Computed values

Task: estimate the r²SCAN+rVV10 result for As₄Te₃S₃ in P2₁.
Answer: static dielectric constant κ 13.6

Task: estimate the r²SCAN+rVV10 result for β-HfNBr in R-3m.
Answer: static dielectric constant κ 10.3

Task: estimate the r²SCAN+rVV10 result for RbGeBr3 in Pna21.
Answer: static dielectric constant κ 9.2

Task: estimate the DFT (r2SCAN) result for Na₄Ti₁₁O₂₄ in C2/m.
Answer: static dielectric constant κ 38.5

Q: What does r²SCAN+rVV10 give for AgPb₂InS₄ in C2/m?
A: The static dielectric constant κ is 43.4.

Q: What does r²SCAN+rVV10 give for zinc squarate in I4̄?
A: The static dielectric constant κ is 6.8.

Q: What does r²SCAN+rVV10 give for RbSbTe₂ in R3̄m?
A: The static dielectric constant κ is 46.7.

Q: What does DFT (r2SCAN) give for Mg₃SiO₄F₂ norbergite?
A: The static dielectric constant κ is 6.3.